Calculated properties

According to DFT (r2SCAN), W on In's site in zinc-blende InP [F-43m] (in its lowest form at each charge) has an isotropic elastic dipole in charge state +1 with the Fermi level at the VBM (positive for lattice expansion) of -3.2 eV.
At the hybrid DFT (HSE06) level, a Se-for-As substitution (SeAs) in zinc-blende AlAs [F-43m] (in its lowest form at each charge) (remark: not checked against measurements) shows an isotropic elastic dipole in charge state +1 with the Fermi level at the VBM (positive for lattice expansion) of 0.4 eV.
At the DFT-PBEsol level, Li at a substitutional site (LiNb) in body-centered cubic Nb (remark: a doubtful electronic state; this method missed its lab check) shows an isotropic elastic dipole (positive for lattice expansion) of -3.3 eV.
According to RPBE, Mg on Ti's site in rock-salt TiC [Fm-3m] (remark: not checked against measurements) has an isotropic elastic dipole (positive for lattice expansion) of 4.5 eV.
At the DFT (r2SCAN) level, a Sc-for-Ga substitution (ScGa) in GaSb-I (in its lowest form at each charge) (remark: not checked against measurements) shows an isotropic elastic dipole in charge state 0 (positive for lattice expansion) of 5.2 eV.
At the DFT (r2SCAN) level, Sn on Zn's site in zinc-blende ZnS [F-43m] (in its lowest form at each charge) (remark: not checked against measurements) shows an isotropic elastic dipole in charge state +2 with the Fermi level at the VBM (positive for lattice expansion) of 9.7 eV.
At the DD-r²SCAN level, a Ru-for-Ga substitution (RuGa) in cubic GaAs (in its lowest form at each charge) shows an isotropic elastic dipole in charge state +1 with the Fermi level at the VBM (positive for lattice expansion) of -1.2 eV.
At the DD-r²SCAN level, a Zn vacancy (VZn) in cubic ZnTe (in its lowest form at each charge) (remark: not checked against measurements) shows an isotropic elastic dipole in charge state -2 with the Fermi level at the VBM (positive for lattice expansion) of -5.2 eV.